First-principles data

formula, case, functional, remark, water coverage [H2O per nm²]
(01-11) surface of hexagonal (P-3m1) La2O3, "Δμ_H2O = -1.5 eV relative to a free H2O molecule at 0 K, lowest-energy termination found", r²SCAN+rVV10, not checked against measurements, 1.8
(100) surface of body-centred tetragonal (P42/mnm) AlN, "Δμ_H2O = -1.0 eV relative to a free H2O molecule at 0 K, lowest-energy termination found", r²SCAN+rVV10, not checked against measurements, 9.2